With r2SCAN, we obtain for the (In<sub>Si</sub>–Cu<sub>i</sub>) defect complex in Si (remark: at or just beyond a band edge in HSE06) a (+/0) charge transition level above the VBM of -0.09 eV.
Calculations on FeN2 (space group Pnnm) with r2SCAN yield a cell volume per atom of 8.1 Å³/atom.
With r2SCAN+rVV10 with HSE06 band edges, we obtain for F<sub>S</sub> in Al1 P1 S4 (space group P-42c, No. 112) a (+/0) charge transition level above the VBM of 0.77 eV, a donor ionization energy (+/0) of 2.96 eV, an acceptor ionization energy (0/-) of 1.95 eV and a (0/-) charge transition level below the CBM of 1.78 eV.
Calculations on the (10-11) surface of YCo5 (space group P6/mmm) (ending in Co over Co and Co) with r2SCAN yield a work function of 4.15 eV.
With r2SCAN with HSE06 band edges, we obtain for interstitial Si in Ga2SiS (space group I-42d) a (-/2-) charge transition level above the VBM of 1.43 eV and a (-/2-) charge transition level below the CBM of 0.69 eV.
With r2SCAN, we obtain for the (101) facet of intermetallic YbMn<sub>4</sub>Al<sub>8</sub> (space group I4/mmm, No. 139) (top layer half a plane of Al, then Al and Mn<sub>2</sub>Al<sub>2</sub>) a work function of 4.29 eV.
With r2SCAN with HSE06 band edges, we obtain for V<sub>S</sub> in Ba1 Cu6 Ge2 S8 (space group Pbcm, No. 57) (defect at 4d (0.42, 0.77, 0.25), synthesis conditions under which it forms most readily) (remark: further charges may be stable) a formation energy with the Fermi level at midgap of 0.89 eV.
With r2SCAN, we obtain for strontium ruthenium oxide (Sr<sub>2</sub>Ru<sub>7</sub>O<sub>18</sub>) (space group P-1, No. 2) a nearest-neighbour bond length d(Ru–O) of 1.82 Å and a nearest-neighbour bond length d(Sr–O) of 2.60 Å.
With r2SCAN, we obtain for V<sub>Ni</sub><sup>0</sup> in perovskite MgNi<sub>3</sub>C (Ni-rich limit) an unrelaxed defect formation energy of 1.25 eV.
Calculations on a self-trapped hole in LiZn(CO3)(OH) (space group Pmn21) with r2SCAN yield a self-trapping energy E<sub>ST</sub> of 0.85 eV, an energy level above the valence band maximum of 2.24 eV, a lattice distortion energy of 1.39 eV and a migration barrier of 0.40 eV.
With r2SCAN, we obtain for the (100) facet of mercury zinc sulfide (HgZn<sub>2</sub>S<sub>3</sub>) (space group Fdd2, No. 43) (top layer S, then HgZn<sub>2</sub>S) a mean of the two principal surface stresses (tension positive) of 0.2 N/m.
With HSE06, we obtain for the (11-20) facet of stillwellite-type BaBAsO<sub>5</sub> (top layer 2 O, then 2 O, Ba<sub>2</sub>As<sub>2</sub>, 2 O, B (out of BaBAs), O, 2 O, half a plane of O and 2 B, from the bulk band edges) an E<sub>vac</sub> − E<sub>VBM</sub> of 8.08 eV.
Calculations on the (001) facet of thallium selenide (Tl<sub>2</sub>Se<sub>3</sub>) (space group C2/c, No. 15) (top layer half a plane of Se, then Se and Tl) with r2SCAN+rVV10 yield a surface energy σ of 0.31 J m-2.
Calculations on Se<sub>As</sub> in barium silver arsenide (BaAgAs) (space group P6<sub>3</sub>/mmc, No. 194) (optimal growth conditions for forming the defect) with r2SCAN+rVV10 with HSE06 band edges yield a defect formation energy ΔH<sub>D</sub>,q (q = +1, E<sub>F</sub> = E<sub>V</sub>) of 1.16 eV and a defect formation energy ΔH<sub>D</sub>,q (q = 0, E<sub>F</sub> = E<sub>V</sub>) of 1.85 eV.
Calculations on Sr<sub>i</sub> in monoclinic Sr<sub>2</sub>SiO<sub>4</sub> with HSE06 (remark: further charges may be stable) yield a zero-phonon line (ZPL) for hole capture at q = +1 of 5.29 eV, a Franck-Condon shift d<sub>FC</sub> for capture of a hole by a center of charge +1 of 1.39 eV, a mean phonon energy E<sub>ph</sub> for capture of a hole by the +1 charge state of 38 meV, a classical activation energy for non-radiative capture of a hole by the defect with charge +1 of 2.75 eV, a peak photon energy emitted if hole capture by the +1 charge state is radiative of 3.91 eV and an emission FWHM at 300 K for hole capture in charge state +1 of 0.68 eV.
With r2SCAN with HSE06 band edges, we obtain for C on O's site in 2H-YCuO2 (space group P63/mmc) (remark: further charges may be stable) a zero-phonon line (ZPL) for hole capture at q = -1 of 2.20 eV, a Franck-Condon shift d<sub>FC</sub> for capture of a hole by a center of charge -1 of 0.51 eV, a mean phonon energy E<sub>ph</sub> for capture of a hole by the -1 charge state of 51 meV, a lower bound on the HR factor for hole capture at charge -1 of 9.9, a classical activation energy for non-radiative capture of a hole by the defect with charge -1 of 1.41 eV and a peak photon energy emitted if hole capture by the -1 charge state is radiative of 1.69 eV.
Calculations on the (021) facet of intermetallic Pu<sub>3</sub>Co (space group Cmcm, No. 63) (top layer Pu, then PuCo) with r2SCAN yield a work function of 2.94 eV.
Calculations on Si on Ga's site in InGaO3 (space group R-3) with DD-RSH-CAM yield a (+/0) charge transition level above the VBM of 4.47 eV and a donor ionization energy (+/0) of 0.02 eV.
Calculations on the (Al<sub>Si</sub>–Li<sub>i</sub>) defect complex in low quartz (SiO<sub>2</sub>) with HSE06 (remark: some electrons of Al_Si–Li_i(-2) may be the host's own; shallow levels aren't counted) yield a minimum stable charge of -2 e.
Calculations on Li on Sr's site in Sr2GeSe4 (space group Ama2) (site 4b at 0.25 0.19 0.45) with r2SCAN+rVV10 with HSE06 band edges (remark: further charges may be stable) yield an acceptor ionization energy (0/-) of 0.63 eV and a (0/-) charge transition level below the CBM of 2.07 eV.
With HSE06, we obtain for V<sub>Cu</sub> in copper niobium sulfide (CuNbS<sub>3</sub>) (space group Pnma, No. 62) a (+/-) charge transition level above the VBM of 0.14 eV and a (+/-) charge transition level below the CBM of 0.87 eV.
Calculations on S on Cd's site in CdS (space group P63mc) (site 2b at 1/3 2/3 0.17, in the growth that favours it most) with r2SCAN+rVV10 with HSE06 band edges yield a defect formation energy ΔH<sub>D</sub>,q (q = +2, E<sub>F</sub> = E<sub>V</sub>) of 1.14 eV, a defect formation energy ΔH<sub>D</sub>,q (q = +1, E<sub>F</sub> = E<sub>V</sub>) of 1.34 eV, a defect formation energy ΔH<sub>D</sub>,q (q = 0, E<sub>F</sub> = E<sub>V</sub>) of 2.11 eV, a defect formation energy ΔH<sub>D</sub>,q (q = -1, E<sub>F</sub> = E<sub>V</sub>) of 3.85 eV and a defect formation energy ΔH<sub>D</sub>,q (q = -2, E<sub>F</sub> = E<sub>V</sub>) of 5.70 eV.
With r2SCAN with HSE06 band edges, we obtain for sillenite Bi<sub>12</sub>GeO<sub>20</sub> a p-type doping limit above the VBM of 1.21 eV and a depth of the n-type pinning level below E<sub>C</sub> of 0.66 eV.
With r2SCAN with HSE06 band edges, we obtain for C<sub>N</sub> in N1 O3 P1 Sr2 (space group Pnma, No. 62) (optimal growth conditions for forming the defect) a defect formation energy ΔH<sub>D</sub>,q (q = +1, E<sub>F</sub> = E<sub>V</sub>) of 1.44 eV, a defect formation energy ΔH<sub>D</sub>,q (q = 0, E<sub>F</sub> = E<sub>V</sub>) of 2.89 eV and a defect formation energy ΔH<sub>D</sub>,q (q = -1, E<sub>F</sub> = E<sub>V</sub>) of 5.17 eV.